PET-OMAD-S (machine-learned potential) predicts that Ti2WSi5Ge (space group C2, no. 5) has an average volume per atom of 13.9 Å³ per atom.

PBEsol predicts that CsVBr3 (space group P63/mmc) (remark: not the ground state) has a calculated VBM–CBM gap of 0.20 eV.